First-principles data

When Ti3Cr2Ge3 [P63/mcm] is calculated with DFT-r2SCAN, the largest local spin moment inside an integration sphere is 2.58 Bohr magnetons, the mean spin splitting ⟨ΔEs⟩ of the filled bands (topmost 1 eV) is 0.072 eV, the average spin splitting within 1 eV above the conduction band minimum is 0.039 eV, the maximum current spin polarization is 0.0 % and the relative energy of the lowest-lying non-altermagnetic spin structure (lowest altermagnet taken as zero) is 36 meV per magnetic atom. When La8PdGe5 [I-4, No. 82] is calculated with DFT-r2SCAN, the computed E_gap is 0.0 eV. We ran DFT-r2SCAN on CuCr2S4 [Pnma] and found that its net spin moment is 0.7 μB/atom. Experiment gives CuCr2S4 (spinel, Fd-3m) a saturation moment per atom of 0.654 μB (4 K). We ran DFT-r2SCAN on Cs2Zr(IO3)6 [R-3, No. 148] and found that its C15 is 5.6 GPa. When InNpO4 [Cmmm, No. 65] is calculated with DFT-r2SCAN, the net spin moment is 0.0 μB/atom. We ran DFT-r2SCAN on Ca2Pt4CuSn3 [P-4m2, No. 115] and found that its interband imaginary permittivity ε″ at 0.5 eV is 78, its interband imaginary permittivity ε″ at 0.75 eV is 38, its interband imaginary permittivity ε″ at 1 eV is 25, its interband imaginary permittivity ε″ at 1.25 eV is 28, its interband imaginary permittivity ε″ at 1.5 eV is 22 and its interband imaginary permittivity ε″ at 2 eV is 12. We ran DFT-r2SCAN on ThRhSn [P-62m, No. 189] and found that its interband imaginary permittivity ε″ at 3 eV is 18 and its interband imaginary permittivity ε″ at 5 eV is 13. We ran DFT-r2SCAN on Zr3Fe8Co [R3m, No. 160] and found that its Zr 4d partial density of states at the Fermi level per eV per Zr atom is 0.64, its Fe 3d partial density of states at the Fermi level per eV per Fe atom is 0.58 and its Co 3d partial density of states at the Fermi level per eV per Co atom is 1.40. When HgPdP2O7 [C2/c] is calculated with DFT-r2SCAN, the electron occupation of the 5d subshell per mercury atom is 9.8, the band center ε_5d − E_VBM of occupied Hg states is -5.69 eV, the electron occupation of the 4d subshell per palladium atom is 8.5, the band center ε_4d − E_VBM of occupied Pd states is -1.28 eV, the electron occupation of the 3p subshell per phosphorus atom is 1.1 and the band center ε_3p − E_VBM of occupied P states is -6.58 eV. When SrHfSi2O7 [P2_1/c, No. 14] is calculated with DFT-r2SCAN, the CBM effective mass is 0.49 mₑ. We ran DFT-r2SCAN on Hf2ON2 [P1, No. 1] and found that its volume is 13 Å³ per atom. When ZnC4N4H2S6 [Pbcn, No. 60] is calculated with r²SCAN with spin–orbit coupling, the spin splitting ΔEVB is 0.00 meV, the linear-in-k valence-band spin-splitting parameter is 0.00 eV Å, the conduction-band spin splitting Δc is 0.00 meV and the conduction-band spin-splitting coefficient α is 0.00 eV Å. We ran DFT-r2SCAN on TaP3 [Imm2] and found that its ρλ along the worst axis is 159 ×10⁻¹⁶ Ω m². We ran DFT-r2SCAN on ScAgAuZn [F-43m, No. 216] and found that its interband imaginary permittivity ε″ at 0.5 eV is 50, its interband imaginary permittivity ε″ at 0.75 eV is 47, its interband imaginary permittivity ε″ at 1 eV is 41, its interband imaginary permittivity ε″ at 1.25 eV is 23, its interband imaginary permittivity ε″ at 1.5 eV is 13 and its interband imaginary permittivity ε″ at 2 eV is 6.4. When ScZn4Al [C2/m, No. 12] is calculated with DFT-r2SCAN, the average atomic basin volume of scandium from Bader analysis is 11.2 Å³, the average atomic basin volume of zinc from Bader analysis is 17.2 Å³ and the average atomic basin volume of aluminum from Bader analysis is 14.8 Å³. When Mg3InGa2 [P4/mmm, No. 123] is calculated with DFT-r2SCAN, the interband imaginary permittivity ε″ at 3 eV is 10 and the interband imaginary permittivity ε″ at 5 eV is 1.7. When Li2SrNpF8 [C2, No. 5] is calculated with r²SCAN shifted to the HSE06 gap, the long-wavelength refractive index is 1.50, the electronic contribution to the dielectric constant is 2.25, the real part of the complex refractive index at 589 nm is 1.51, the birefringence Δn at long wavelengths is 0.026, the optical birefringence at 589 nm is 0.027 and the Abbe no. is 77. We ran DFT-r2SCAN on Sr3Re2O9 [R-3m] and found that its mean net atomic charge of Sr from Bader analysis is 1.66 e, its mean net atomic charge of Re from Bader analysis is 2.79 e and its mean net atomic charge of O from Bader analysis is -1.17 e. We ran r²SCAN+rVV10 shifted to the HSE06 gap on C16H20O3 [P-1, No. 2] and found that its long-wavelength refractive index is 1.78, its electronic contribution to the dielectric constant is 3.15, its real part of the complex refractive index at 589 nm is 1.87, its birefringence Δn at long wavelengths is 0.420, its optical birefringence at 589 nm is 0.590 and its optical absorption edge at 1 μm⁻¹ (direct transitions only) is 2.96 eV. When Ti6GaN [R-3, No. 148] is calculated with DFT-r2SCAN, the Ti 3d partial density of states at the Fermi level per eV per Ti atom is 0.87, the Ga 4s partial density of states at the Fermi level per eV per Ga atom is 0.004, the Ga 4p partial density of states at the Fermi level per eV per Ga atom is 0.11 and the N 2p partial density of states at the Fermi level per eV per N atom is 0.079. When Y6Ge2As3Te [C2/m, No. 12] is calculated with r²SCAN+rVV10, the mean net atomic charge of Y from Bader analysis is 1.76 e, the mean net atomic charge of Ge from Bader analysis is -1.85 e, the mean net atomic charge of As from Bader analysis is -1.82 e and the mean net atomic charge of Te from Bader analysis is -1.38 e. When CaIn2S4 (calcium indium sulfide) [P4_122, No. 91] is calculated with DFT-r2SCAN, the average atomic basin volume of calcium from Bader analysis is 12.9 Å³, the average atomic basin volume of indium from Bader analysis is 17.4 Å³ and the average atomic basin volume of sulfur from Bader analysis is 30.4 Å³. We ran DFT-r2SCAN on CaIrGe2 [Immm, No. 71] and found that its Drude plasma energy ħΩ_p is 3.29 eV, its root-mean-square Fermi velocity is 3.93 ×10⁵ m/s, its product of electrical resistivity ρ and carrier mean free path λ is 19.8 ×10⁻¹⁶ Ω m², its minimum unscreened plasma frequency is 1.70 eV, its ħω_p (max) is 4.49 eV and its resistivity × MFP along the best axis is 12.3 ×10⁻¹⁶ Ω m². We ran DFT-r2SCAN on Sr3Ga2 [C2/c, No. 15] and found that its mean net atomic charge of Sr from Bader analysis is 1.20 e and its mean net atomic charge of Ga from Bader analysis is -1.80 e. We ran DFT-HSE06 on C6H15BrN2O4 [P2_1, No. 4] and found that its computed minimum direct band gap is 6.63 eV and its computed SOC-corrected band gap is 6.62 eV. We ran r²SCAN+U shifted to the HSE06 gap on La2ScVO6 [P2_1/c, No. 14] and found that its long-wavelength refractive index is 2.10, its electronic contribution to the dielectric constant is 4.41, its real part of the complex refractive index at 589 nm is 2.15, its birefringence Δn at long wavelengths is 0.058, its optical birefringence at 589 nm is 0.064 and its Abbe no. is 32. We ran DFT-r2SCAN on Cu2MgV2O8 [P21/c] and found that its ΔE to next VB (same spin) is 0.00 eV. When Zr2PdIn [P4/mmm, No. 123] is calculated with DFT-r2SCAN, the ρλ along the worst axis is 13.9 ×10⁻¹⁶ Ω m². When BaMnAsO6 [P312, No. 149] is calculated with r²SCAN+U, the electron occupation of the 5p subshell per barium atom is 5.9, the centre of gravity of the occupied Ba 5p states with respect to the Fermi energy is -10.16 eV, the electron occupation of the 3d subshell per manganese atom is 4.8, the centre of gravity of the occupied Mn 3d states with respect to the Fermi energy is -3.71 eV, the electron occupation of the 4s subshell per arsenic atom is 0.6 and the centre of gravity of the occupied As 4s states with respect to the Fermi energy is -8.70 eV. When MgZnTi2O6 [R3] is calculated with DFT-r2SCAN, the E_above_hull is 4 meV atom⁻¹, the cohesive energy is 5.91 eV per atom and the density ρ is 4.55 g/cc. When YFe2Al9 [I4_1/amd, No. 141] is calculated with DFT-r2SCAN, the largest local spin moment inside an integration sphere is 1.22 Bohr magnetons and the relative energy of the lowest-lying non-altermagnetic spin structure (lowest altermagnet taken as zero) is -6.5 meV per magnetic atom. We ran DFT-r2SCAN on V2H (divanadium hydride) [I4_1/amd, No. 141] and found that its mean net atomic charge of V from Bader analysis is 0.36 e and its mean net atomic charge of H from Bader analysis is -0.71 e.